First-principles data

Q: What does PBEsol give for HfRuSi (space group P-62m)?
A: The formation energy is -0.96 eV/atom.